[GGA-PBE] Cs₂Rb₂Au₇Sn₂ (space group No. 160): density of states within about 0.4 eV of the Fermi energy = 0.259 states/eV per atom
[EAM (force field)] ordered AlW₀.₅Mo₁.₅ (space group No. 10): G_Hill = 65.50 GPa, Young's modulus E in the Hill approximation = 173.2 GPa, highest Γ-point phonon frequency of the simulation cell = 296.2 cm-1, Voigt-Reuss-Hill Poisson ratio ν_VRH = 0.322, polycrystalline longitudinal sound velocity = 5.307 km/s, S-wave velocity of the polycrystalline material = 2.719 km/s
[HSE06@PBE] MgZnSe2 (space group P3m1), (11-20) surface, 6.1 Å film: CBM depth below vacuum = 3.15 eV
[PET-OMAD-S+D3(BJ) (machine-learned potential)] PbSn3O4 (space group P4mm): mean atomic volume = 16.6 Å³/atom
[GGA-PBEsol] ordered Hg₀.₅Zn₀.₅Te (space group No. 160), neutral point defect Va_Zn, under +2.4% of biaxial strain in the (0001) plane ({111} on the underlying cubic axes), 28-atom cell, from the pure elements: formation enthalpy = 1.99 eV
[PET-OMat-S (machine-learned potential)] Sn3CSi12 (space group P3m1): Debye characteristic temperature from elastic data = 428.8 K
[PET-MAD-S 1.6 (machine-learned potential)] SnSeS (space group Imma): G_Hill = 25.05 GPa, Young's modulus E in the Hill approximation = 62.88 GPa, ΔE_mix vs. Fd3̄m SnS₂ and Fd3̄m SnSe₂ = 4.010 meV atom⁻¹, Voigt-Reuss-Hill Poisson ratio ν_VRH = 0.255, polycrystalline longitudinal sound velocity = 3.890 km/s, S-wave velocity of the polycrystalline material = 2.231 km/s
[LDA (VWN)] NbPS (space group No. 71): density of states within about 0.2 eV of the Fermi energy = 0.608 states/eV per atom
[GGA-PBE] MgZnGe₂O₆ (space group No. 146): unit-cell edge length a = 5.023 Å, unit-cell edge length c = 14.03 Å, crystal density = 5.380 g/cm³, mean NN distance = 1.922 Å, mean separation ⟨d⟩ between germanium and its 6 closest neighbors = 1.932 Å
[GLLB-SC] w-boron nitride, (112̄0) facet, 6.4 Å film: calculated band-gap energy = 6.38 eV [experimental value: bulk BN (hexagonal, P63/mmc): band gap 6.4 eV (approximate)]
[GGA-PBE] Sn₂HfGeN₄ (space group No. 8), vanadium substituting for Ge, 1 in 4: energy of substitution = -1.35 eV
[PET-OMat-S (machine-learned potential)] Hf₃C₂N (space group No. 139), (1 1 0) facet, 6.9 Å film: surface energy σ = 1.57 J/m^2
[r²SCAN] B₄N₃P (space group No. 156), (112̄0) facet, 4.0 Å film (remark: doubtful: it includes the strain energy of another functional's geometry): surface energy σ = 0.88 J/m^2
[revPBE] Al₄InGaTe₃Se₃, 2D form (remark: doubtful: it includes the strain energy of another functional's geometry): mixing energy relative to isostructural In₅GaTe₃Se₃ and Al₅GaTe₃Se₃ sheets = -3.866 meV atom⁻¹
[WC] Hf2TiCN2 (space group Imm2), neutral C-on-N antisite (site 2 of 2), 30-atom cell: density of states within about 0.4 eV of the Fermi energy = 0.291 states/eV per atom
[rSCAN] MoGeSi (space group No. 31): density of states within about 0.4 eV of the Fermi energy = 0.104 states/eV per atom
[GGA-PBE] Ni2GeSi (space group Pmc21): density of states within about 0.2 eV of the Fermi energy = 0.303 states/eV per atom
[MACE-MPA-0+D3(BJ) (machine-learned potential)] ordered In₀.₅Al₁.₅O₃ (space group No. 8): mean atomic volume = 10.7 Å³/atom
[LDA] tetragonal zirconium(IV) oxide, (1 0 1) facet, 11.8 Å film (remark: doubtful: it includes the strain energy of another functional's geometry): surface energy σ = 1.51 J/m^2 [experimental value: ZrO2 (tetragonal, P42/nmc): mean surface energy 0.9 J/m² (powder, nanostructure, surface enthalpy, nanocrystalline, area from XRD crystallite size, oxide melt solution calorimetry)]
[r2SCAN+D4] BiSbSeTe₂ (space group No. 12), 2D form, 2 layers: calculated band-gap energy = 0.72 eV
[r²SCAN] TaTiRu2 (space group P4/mmm), (110) surface, 8.8 Å film: density of states within about 0.2 eV of the Fermi energy = 0.652 states/eV per atom
[GGA-PBE] YInGe2O7 (space group C2): hole effective mass m_h* harmonically averaged over directions = 1.488 m₀
[GGA-PBE] SnPbTe2 (space group P4/mmm): mean atomic volume = 34.1 Å³/atom
[r²SCAN] ordered Ga₀.₇₅Al₀.₂₅As (space group No. 160), (112̄0) facet, 6.0 Å film: CBM depth below vacuum = 4.87 eV
[LDA] orthorhombic PtSi (space group Pnma), (010) surface, 3.6 Å film: mean NN distance = 2.419 Å, z_max − z_min of the slab's atomic positions = 2.640 Å, min. internuclear distance = 2.419 Å
[HSEsol] thorite (thorium(IV) silicate), (1 1 0) facet, 10.1 Å film: calculated band-gap energy = 5.76 eV
[rev-vdW-DF2] SnPbGe₂ (space group No. 31) (remark: doubtful): density of states within about 0.2 eV of the Fermi energy = 0.119 states/eV per atom
[GGA-PBEsol] K₃NaTe₂O₆ (space group No. 147): incompressibility = 27 GPa
[PBE+D3(BJ)] In₃P₂As (space group No. 156), (112̄0) facet, 4.3 Å film: ionization energy = 5.18 eV
[GGA-PBE] lanthanum sesquioxide (space group No. 191), point defect F_O, 1 in 18: calculated largest gap near E_F = 1.677 eV, calculated energy separation between the highest filled and lowest empty states = 0.000 eV [experimental value: undoped La2O3 (P-3m1): band gap 5.5 eV]
[MACE-MPA-0+D3(BJ) (machine-learned potential)] selenium(VI) oxide (space group No. 62): enthalpy of formation = -0.31 eV per atom [experimental value: SeO3 (P-421c): formation enthalpy -166.9 kJ/mol (298 K)]
[r²SCAN] CSi₅ (space group No. 187), point defect Sb_Si (site 5 of 5), 1 in 30: unit-cell edge length a = 3.611 Å, unit-cell edge length c = 18.13 Å, average distance from the dopant site to its 4 nearest neighbors = 2.511 Å, relative change in volume per atom = 2.306 %